PBEsol gives FeCo<sub>3</sub>Rh<sub>4</sub>As<sub>8</sub> in No. 8 a D(E) averaged from about 0.4 eV below to about 0.4 eV above E<sub>F</sub> of 0.502 states/eV per atom and a mixing enthalpy with respect to Pmn21 CoRhAs<sub>2</sub> and Pmn21 FeRhAs<sub>2</sub> of -3.137 meV atom⁻¹.
PBEsol gives Pd<sub>7</sub>Al<sub>3</sub> in No. 12 a bulk elastic modulus of 183 GPa.
SOGGA predicts that the Y<sub>5</sub>PdCu<sub>4</sub> (110) surface in No. 123 (9.7 Å thick) has a D(E) averaged from about 0.2 eV below to about 0.2 eV above E<sub>F</sub> of 0.850 states/eV per atom.
HSE06 predicts that neutral antisite Os on the Sb sublattice (Os<sub>Sb</sub>) in NbOsSb in No. 216 (supercell size: 24 atoms, reference: pure elements) (remark: doubtful: it includes the strain energy of another functional's geometry) has a formation energy E<sub>f</sub> of 4.5 eV.
HSE06 predicts that Mg<sub>7</sub>PTe<sub>8</sub> in No. 1 (mid pair) (remark: doubtful: a label or description may not fit the structure that was computed) has an E<sub>int</sub> of the pair (< 0 for attraction) of -0.856 eV.
PBEsol gives a neutral O interstitial in Y6In2CO in Fm-3m (30-atom cell, from the pure elements) a formation energy E<sub>f</sub> of -3.9 eV.
HSE06 predicts that the (110) surface of La6Co2N in C2/m (11.2 Å film) has a computed band gap of 0.0 eV.
HSE06 gives a Ga-for-Zn substitution (Ga<sub>Zn</sub>) in Pd<sub>7</sub>ZnSb<sub>2</sub>As<sub>2</sub> in No. 12 (1 out of 4) a substitution energy of -0.8 eV.
SevenNet-0 (machine-learned potential) predicts that Ti3MoCo2Si3 in Amm2 has a volume per atom of 14 A^3/atom.
BEEF-vdW predicts that B2 ruthenium aluminide in No. 221 has a D(E) averaged from about 0.4 eV below to about 0.4 eV above E<sub>F</sub> of 0.809 states/eV per atom.
HSE06+D3(BJ) predicts that SbBrCl<sub>3</sub> in No. 1 (remark: doubtful) has a computed width of the largest electronic gap close to E<sub>F</sub> of 2.344 eV.
rev-vdW-DF2 gives Mo substituting for V (8-fold site) in V5W4 in I4/mmm (1 in 15) a D(E) averaged from about 0.4 eV below to about 0.4 eV above E<sub>F</sub> of 0.980 states/eV per atom.
PBEsol gives the VSnS<sub>4</sub> (001) surface in No. 14 (12.4 Å thick) a work function φ of 4.8 eV.
PBEsol predicts that a neutral Ge-on-Te antisite in PdGeTe in P213 (24-atom cell, from the pure elements) has a formation energy E<sub>f</sub> of 0.8 eV.
BLYP gives the Mg<sub>6</sub>Pt<sub>5</sub>Ag (001) surface in No. 10 (6.8 Å thick) a work function φ of 3.6 eV.
PET-OMAD-S (machine-learned potential) gives the (11-20) trigonal LuLi2KSb2 surface in P-3m1, trigonal (11.5 Å film) a surface formation energy of 0.5 J m⁻².
r2SCAN predicts that Co<sub>2</sub>ZrSi<sub>2</sub> in No. 139 has a D(E) averaged from about 0.4 eV below to about 0.4 eV above E<sub>F</sub> of 0.495 states/eV per atom, an arithmetic mean of the Voigt and Reuss shear moduli of 126.3 GPa, a Hill-averaged Young's modulus of 312.9 GPa, a c<sub>11</sub> of 346.3 GPa, a c<sub>12</sub> of 128.4 GPa and a c<sub>13</sub> of 122.4 GPa.
r2SCAN gives CoSbP in No. 14 a formation enthalpy of -0.3 eV atom⁻¹.
HSE06 predicts that a Mo-for-Sc substitution (Mo<sub>Sc</sub>) (next to 3 Si and 3 Te) in Sc<sub>8</sub>Si<sub>3</sub>Te<sub>4</sub>Se in No. 166 (1 out of 16) has a substitution energy of 3.2 eV.
PBEsol gives the HfZr<sub>2</sub>Rh<sub>2</sub>NiAl<sub>3</sub> (010) surface in No. 38 (18.2 Å thick) a surface formation energy of 2.2 J m⁻².
HSE12s gives the TaNi<sub>5</sub> (100) surface in No. 12 (11.4 Å thick) (remark: doubtful: it includes the strain energy of another functional's geometry) a surface formation energy of 2.3 J m⁻².
r2SCAN gives a (110)-oriented slab of MgZrNi<sub>2</sub> (roughly 9 Å in thickness, outermost Mg sites occupied by Al) a D(E) averaged from about 0.2 eV below to about 0.2 eV above E<sub>F</sub> of 0.640 states/eV per atom.
r²SCAN+rVV10 predicts that a neutral Ni vacancy defect (Vac<sub>Ni</sub>) in CaNiSi<sub>3</sub> in No. 107 (supercell size: 25 atoms, reference: pure elements) has a formation energy E<sub>f</sub> of 2.6 eV.
PBEsol gives Y2PbTe4 in C2/m a computed lowest direct bandgap of 0.919 eV.
r2SCAN gives a neutral As vacancy defect (Vac<sub>As</sub>) in AuSiAs in No. 1 (supercell size: 36 atoms) (remark: doubtful: the result may have an error that comes from the set-up or the analysis) a mean outward displacement of first-shell atoms from the defect site of -0.526 Å and a maximum atomic displacement in the host lattice of 1.767 Å.
r²SCAN+rVV10+SOC predicts that neutral antisite Mg on the Si sublattice (Mg<sub>Si</sub>) in MgLaCu<sub>2</sub>Si<sub>2</sub> in No. 12 (supercell size: 24 atoms, reference: pure elements) (remark: doubtful: it includes the strain energy of another functional's geometry) has a formation energy E<sub>f</sub> of 1.5 eV.
PBEsol gives Sc<sub>2</sub>Zr<sub>2</sub>Ag in No. 139 a D(E) averaged from about 0.4 eV below to about 0.4 eV above E<sub>F</sub> of 1.182 states/eV per atom.
HISS gives a neutral Ta-on-Ru antisite (next to 4 Ta and 4 Ti) in Ti3Ta2NbRu6 in P-3m1 (36-atom cell) a D(E) averaged from about 0.4 eV below to about 0.4 eV above E<sub>F</sub> of 0.304 states/eV per atom.
PBEsol predicts that the Np<sub>2</sub>NSb (11-20) surface in No. 166 (8.3 Å thick) has a D(E) averaged from about 0.2 eV below to about 0.2 eV above E<sub>F</sub> of 2.818 states/eV per atom and a spin polarization around the Fermi energy of 80.96 %.
HSE06 predicts that a neutral Ga vacancy defect (Vac<sub>Ga</sub>) in Hf<sub>2</sub>GaN in No. 160 (supercell size: 28 atoms) has a D(E) averaged from about 0.4 eV below to about 0.4 eV above E<sub>F</sub> of 0.357 states/eV per atom.
r2SCAN predicts that Au<sub>3</sub>Cu<sub>2</sub> in No. 71 has a unit cell dimension a of 2.887 Å, a b of 3.428 Å, a c lattice constant of 15.33 Å, a crystallographic density D<sub>x</sub> of 15.72 g/cc, an average distance from each atom to its closest neighbor of 2.670 Å and a shortest nearest-neighbor distance of 2.668 Å.
HSE06 gives ZrNiSi<sub>2</sub> in No. 63 (remark: doubtful: it includes the strain energy of another functional's geometry) a formation enthalpy of -0.8 eV atom⁻¹.